First-principles data

formula & space group & theory & result \\
\hline
Sc4GeBiTe2 & P2/m & r2SCAN & cell volume per atom 24.9 A^3/atom \\
monoclinic InVO4 & C2/m & PBEsol & ΔEf -2.07 eV per atom \\